Within DFT (LDA), the (100) surface of CaPdAgSi2 (space group I-4m2) (6.3 Å film) (remark: doubtful) is found to have a D(E) averaged from about 0.2 eV below to about 0.2 eV above E$_{F}$ of 0.625 states/eV per atom. Within DFT-PBEsol, Re substituting for Mn (next to 2 Co, 4 Fe and 6 Mn) in Mn2FeCo (space group Pmm2) (1 in 16) is found to have a cell length a of 2.448 angstrom, a unit cell dimension b of 3.896 angstrom, a unit-cell edge length c of 4.271 angstrom, a ⟨d$_{NN}$⟩ (dopant site, 12-fold coordination) of 2.486 angstrom and a relative change in volume per atom of 1.546 %. Within WC, a (100)-oriented surface of CrPtNi$_{3}$ (space group C2/m) (19.0-Å-thick slab) is found to have a D(E) averaged from about 0.2 eV below to about 0.2 eV above E$_{F}$ of 1.574 states/eV per atom. Within DFT-PBEsol, a (001)-oriented surface of Ti$_{8}$C$_{2}$N (space group C2/m) (4.5-Å-thick slab) is found to have a work function of 4.21 eV. Within r²SCAN+D3(BJ), GaSF (space group R3m) is found to have a cell length a of 3.630 angstrom, a unit-cell edge length c of 15.00 angstrom, a mass per unit volume of 3.516 g/cm^3, an average nearest-neighbor distance of 1.934 angstrom and a mean interlayer spacing ⟨d⟩ of 4.999 angstrom. LaNiAu$_{2}$ (space group Cmcm) was studied in PET-OMat-S (machine-learned potential), where its E$_{form}$ equals -0.62 eV/atom. A neutral P monovacancy (site 1 of 6) in GaAlBP$_{3}$ (space group P3m1) (supercell of 48 atoms) was studied in DFT (r2SCAN), where its calculated energy gap between occupied and unoccupied states equals 0.064 eV. Within SCAN+rVV10, a Ta atom occupying a Zr lattice site in Zr$_{2}$IrNi$_{3}$Si$_{4}$ (space group P-4m2) (site fraction 1/8) (remark: doubtful: it includes the strain energy of another functional's geometry) is found to have a substitutional energy of 2.31 eV. Within DFT (r2SCAN), a (100)-oriented surface of Pd$_{5}$Au$_{2}$Te (space group I4/mmm) (4.1-Å-thick slab) is found to have an average nearest-neighbor distance of 2.702 angstrom, a geometric slab thickness excluding atomic radii of 2.077 angstrom and a separation of the closest pair of atoms of 2.617 angstrom. Within PET-MAD-S 1.6 (machine-learned potential), a Ti atom occupying a Nb lattice site (12-fold site) in Nb$_{5}$As$_{4}$ (space group I4/m) (site fraction 1/15) is found to have a substitutional energy of -0.29 eV. V3Ru2Fe2 (space group R-3m) was studied in r²SCAN+rVV10 (remark: doubtful), where its D(E) averaged from about 0.2 eV below to about 0.2 eV above E$_{F}$ equals 0.938 states/eV per atom, its spin polarization ratio near the Fermi energy equals 2.39 % and its largest on-site spin moment equals 2.655 μB. Li$_{2}$NiO$_{2}$ (space group P-3m1) was studied in PBEsol+DMFT, where its largest long-lived d-shell local moment in the paramagnetic state equals 1.891 μB and its maximum instantaneous local moment of a d shell equals 1.918 μB. A neutral vacancy (site 3 of 4) in elemental iodine (space group C2) (supercell of 24 atoms) was studied in rVV10, where its total magnetization of the cell equals 0.981 μB and its largest on-site spin moment equals 0.111 μB. A neutral S monovacancy (site 1 of 2) in Pt$_{3}$TeS$_{2}$Se$_{3}$ (space group P3m1) (36-atom supercell, referenced to the pure elements) was studied in HSE06+D3(BJ) (remark: doubtful: it includes the strain energy of another functional's geometry), where its formation enthalpy equals 2.78 eV. Within DFT-PBEsol, WAu4 (space group I4/m) is found to have a 589 nm reflectivity of 50.73 % and an extinction coefficient at 589 nm of 2.800. Within PET-OMat-S (machine-learned potential), Zr$_{3}$N$_{2}$ (space group R3m) (remark: doubtful: the cell is unstable against strain in DFT) is found to have an elastic stiffness coefficient c$_{44}$ of 33.04 GPa, a VRH Poisson's ratio of 0.343, a longitudinal sound velocity v$_{l}$ (polycrystalline) of 5.951 km/s, an aggregate shear-wave velocity V$_{S}$ of 2.912 km/s and a Θ$_{D}$ (elastic) of 397.8 K.